Computed values

CuAl<sub>2</sub> (copper dialuminide) (I4/mcm, no. 140), oxygen interstitial defect; DFT-PBEsol (remark: not checked against measurements); formation energy relative to that of O's most stable site (extreme Cu-rich limit, where a native defect costs no energy) 0.00 eV; formation energy relative to that of O's most stable site (extreme Al-rich limit, where a native defect costs no energy) 0.00 eV; formation energy relative to that of O's most stable site (chemical potentials midway between their two extremes) 0.00 eV
reaction AsOCl<sub>3</sub>(g) + e⁻ → AsOCl<sub>2</sub>⁺(g) + Cl⁻(g) + e⁻; CCSD(T)//ωB97X-D3(BJ) (remark: not checked against measurements); thermochemical threshold energy at 0 K 8.83 eV
Ruddlesden-Popper phase Sr<sub>3</sub>Hf<sub>2</sub>O<sub>7</sub>, (001) film at 0% biaxial strain, space group Cmc21, the ideal Ruddlesden-Popper cell's axes a ≤ b; r2SCAN+rVV10 (remark: this method missed its lab check; r2SCAN+rVV10 missed a lab check of how strain shifts anatase's soft mode); soft-mode frequency along a 124 cm-1; soft-mode frequency along b 124 cm-1; soft-mode frequency along c 151 cm-1; soft-mode share of the ionic permittivity along a 0.17; soft-mode share of the ionic permittivity along b 0.17; soft-mode share of the ionic permittivity along c 0.16
non-crystalline In-Zn oxide of metal composition In:Zn = 1:1, O atom (bonded to 1 In and 2 Zn; 3.94 Å from the defect) at interstitial H (charge -1; as H on metal; nearest metals Zn at 1.7 Å, In at 1.9 Å, Zn at 2.5 Å, Zn at 3.2 Å and In at 3.3 Å); LAK on r2SCAN geometries (remark: such values missed their lab check; a learned potential made the glass; usually not the lowest form at this charge); quadrupole coupling C_Q of ¹⁷O 3.27 MHz
[La(HO<sub>2</sub>)<sub>2</sub>(H<sub>2</sub>O)<sub>5</sub>]+ in aqueous media, distorted tricapped trigonal prismatic, singlet, ligand bound by 2 O and 2 OH, protonated at coordinated O ×2; ligand, in any protonation state: peroxide; B3LYP-D4/C-PCM with no outer waters; shortest bond length from La to the ligand's O 2.426 Å; longest bond length from La to the ligand's O 2.467 Å; shortest bond length from La to the ligand's OH 2.630 Å; longest bond length from La to the ligand's OH 2.684 Å; shortest bond length from La to water 2.660 Å; longest bond length from La to water 2.760 Å
CuAu-I AlGaAs<sub>2</sub>, phosphorus-on-aluminum substitution, an ordered alloy; DFT-r2SCAN; distance from the P atom to its nearest neighbour, As (charge 0) 2.35 Å; displacement of the P atom from the lattice site (charge 0) 1.35 Å; distance from the P atom to its nearest neighbour, As (charge -1) 2.31 Å; displacement of the P atom from the lattice site (charge -1) 1.38 Å
CuAu-type InMg, r2SCAN structure; LAK; mean Fermi velocity 15.4 ×10⁵ m/s
wurtzite GaN with Zn on 6.25% of the cation sites and compensating vacancies on 2.08% of the N sites, stress-free, one quasi-random Ga45Zn3N47 cell, single domain; DFT (LDA) (remark: not checked against measurements); piezoelectric constant e33 0.84 C/m²; piezoelectric constant e31 -0.44 C/m²; piezoelectric constant e15 -0.32 C/m²; piezoelectric constant e31,f of a clamped film -0.66 C/m²
a-SiO<sub>2</sub> with a surface OH coverage of 4.1 per nm², HfCl4 adsorbed on a full inhibitor layer of (3-aminopropyl)triethoxysilane (bound by APTES + H* → SiC7H18NO2* + C2H6O; 1.4 per nm²), 1.45 nm² cell; r2SCAN+rVV10 (remark: one patch of a glass that a learned potential made; the slab has a lower form); shortest distance from the molecule's Hf to an inhibitor's O 2.29 Å; height of the precursor's Hf above the undisturbed layer's top heavy atom 0.1 Å; net Bader charge of the adsorbed molecule -0.11 e
bare Pt(111) slab, C atom (in C9H9O3Ru; bonded to 2 H, C and Ru; C-C 1.43 Å, C-Ru 2.18 Å) of the adsorbed product of the step Ru(dmbd)(CO)3 → C9H9O3Ru* + H* (Ru(dmbd)(CO)3 dissociates at a C-H bond of one of the diene's methyls; dmbd = 2,3-dimethylbutadiene), coverage 0.94 per nm²; RPBE ΔSCF on r2SCAN+rVV10 geometries (remark: not checked against measurements; the program warned about the relaxation's electronic state; the product may have lower forms; a charge-transfer final state, so the main line may lie higher); core-level C 1s binding-energy shift (relative to C bonded to 2 H, C and Ru in gaseous Ru(dmbd)(CO)3, after adding the adsorbate-free surface's work function) -0.26 eV
AlCl3 adsorbed on the clean AlN(10-10) surface, coverage 1.08 per nm², reacted: split into AlCl2 (on Al and N) and Cl (on Al), 1 Al-Cl bond opened; HSE06-D3//r2SCAN+rVV10 (remark: not checked against measurements; counts from the monomer, though the vapour can be largely dimers; other products may be lower); reactive adsorption energy from the gas (negative if exothermic) -4.72 eV
gas-phase reaction Nb(OEt)5 → Nb(OEt)4 + OEt; PBE0-D3(BJ); Nb-O distance to the leaving ligand in the reactant 1.913 Å; total Wiberg-Mayer bond order to the leaving ligand 0.89; relaxed force constant of the bond that breaks 302 N/m; Bader charge on the leaving ligand in the reactant -0.58 e; electronic dissociation energy to unrelaxed fragments 448 kJ/mol